Simulation summary

Crystal; Case; Method; Remark; Result
HCHO* decomposition to HCO* + H* over Mo(110) in the presence of coadsorbed ethylcyclopentadienyl (EtCp) at 2.3 nm⁻²; 1.75 nm² cell; RPBE//rev-vdW-DF2; any barrier to entering the layer is left out; TS energy vs. gas-phase reactant -0.66 eV
the reaction H2* → 2 H* on Ru(0001) precovered with 6.9 Cl per nm²; 1.02 nm² cell; r2SCAN+rVV10//rev-vdW-DF2; "the same calculation in rev-vdW-DF2 missed its lab check on clean surfaces' barriers; any barrier to entering the layer is left out; the top lies below the separated reactants or products"; TS energy vs. gas-phase reactant -0.11 eV
the reaction H2O2* → OOH* + H* on Rh(111) precovered with 2.5 Me-amd per nm²; 1.57 nm² cell, Me-amd: N,N'-dimethylacetamidinate; r2SCAN+rVV10//rev-vdW-DF2; "the same calculation in rev-vdW-DF2 missed its lab check on clean surfaces' barriers; any barrier to entering the layer is left out; the slab's lower magnetic state isn't used; a reactant or product has no intact minimum"; TS energy vs. gas-phase reactant -0.48 eV
surface reaction H2O* → OH* + H* over Ir(111) in the presence of 3.1 adsorbed acac groups per nm²; 1.61 nm² cell, acac: acetylacetonate; optB88-vdW//rev-vdW-DF2; "the same calculation in rev-vdW-DF2 missed its lab check on clean surfaces' barriers; the layer has a lower arrangement that the search missed; the barrier may be too high, as the path starts above the reactants' lowest state; counts from the reactant's rearranged layer; the top may be too high, as its layer is in a higher form than the reactant's; the search may have missed a lower arrangement of the layer; any barrier to entering the layer is left out"; TS energy vs. gas-phase reactant -0.04 eV
SiH3Cl* → SiH2Cl* + H* on the Ni-terminated (100) surface of δ-Ni2Si (b < a < c setting) with 2.9 PF3/nm² preadsorbed; 1.05 nm² cell; rev-vdW-DF2; this method missed its lab check on clean surfaces' barriers; "TS energy vs. gas-phase reactant -1.61 eV; difference in gas-referenced transition-state energy between the covered and clean surfaces (covered − clean) 0.19 eV"
the reaction SiH2Cl2* → SiH2Cl* + Cl* on Ru/Si-terminated CsCl-type RuSi(110) precovered with 12.3 O per nm²; 0.97 nm² cell; r2SCAN+rVV10//rev-vdW-DF2; "the same calculation in rev-vdW-DF2 missed its lab check on clean surfaces' barriers; the layer has a lower arrangement that the search missed; the surface itself rearranges; the layer rearranges into a higher form than its reference, and a lower one may exist; the search may have missed a lower arrangement of the layer; may include a further rebuilding of the surface; only an estimate, as no saddle converged"; TS energy vs. gas-phase reactant 1.48 eV
dissociation of adsorbed Al(N(CH3)2)2(EtCp) into Al(N(CH3)2)(EtCp) and N(CH3)2, both adsorbed, on Al-terminated Ni2Al3(10-11); -; rev-vdW-DF2; "this method missed its lab check; the barrier may be far too high, as the path may not begin at the reactant's lowest pose"; TS energy vs. gas-phase reactant -2.57 eV
reaction Cu(P(CH3)3)(acac)* → Cu(P(CH3)3)* + acac* on Al-terminated θ-CuAl2(001) precovered with 16.4 H per nm²; 1.83 nm² cell, acac: acetylacetonate; rev-vdW-DF2; "this method missed its lab check on clean surfaces' barriers; the surface itself rearranges; the layer rearranges into a higher form than its reference, and a lower one may exist; may include a further rebuilding of the surface; further bonds break past the saddle"; TS energy vs. gas-phase reactant -1.92 eV
the reaction SiH3N(CH3)2* → N(CH3)2* + SiH3* on Ni/Si-terminated NiSi(111) precovered with 3.5 N(CH3)2 per nm²; 1.16 nm² cell; r2SCAN+rVV10//rev-vdW-DF2; "the same calculation in rev-vdW-DF2 missed its lab check on clean surfaces' barriers; the barrier may be far too high, as the path may not begin at the reactant's lowest pose; the layer rearranges into a higher form than its reference, and a lower one may exist; getting through the layer probably has a higher barrier"; TS energy vs. gas-phase reactant 0.11 eV
reaction Pt(CH2CHCH2)2* → Pt(CH2CHCH2)* + CH2CHCH2* on Si-terminated PtSi(011) (axes b < a < c) precovered with 15.8 Si per nm²; 1.58 nm² cell; optB88-vdW//rev-vdW-DF2; "the same calculation in rev-vdW-DF2 missed its lab check on clean surfaces' barriers; the barrier may be far too high, as the path may not begin at the reactant's lowest pose; the surface itself rearranges; the search may have missed a lower arrangement of the layer"; TS energy vs. gas-phase reactant -2.46 eV
reaction Al(CH3)2Cl* → Al(CH3)Cl* + CH3* on Al-terminated γ-TiAl(110) precovered with 8.8 CH3 per nm²; 1.37 nm² cell; rev-vdW-DF2; "this method missed its lab check on clean surfaces' barriers; the layer has a lower arrangement that the search missed; the barrier may be too high, as the path starts above the reactants' lowest state; the saddle has no imaginary mode on a rigid slab; the surface itself rearranges; counts from the reactant's rearranged layer; the top may be too high, as its layer is in a higher form than the reactant's; the search may have missed a lower arrangement of the layer; may include a further rebuilding of the surface; the layer is metastable; any barrier to entering the layer is left out; DFT didn't follow the whole path"; TS energy vs. gas-phase reactant 0.14 eV
SiH2I2* → SiHI2* + H* on Br-precovered, Si-terminated tetragonal MoSi2(112) (6.5 Br/nm²); 1.24 nm² cell; optB88-vdW//rev-vdW-DF2; "the same calculation in rev-vdW-DF2 missed its lab check on clean surfaces' barriers; the layer has a lower arrangement that the search missed; the surface itself rearranges; the layer rearranges into a higher form than its reference, and a lower one may exist"; TS energy vs. gas-phase reactant 1.00 eV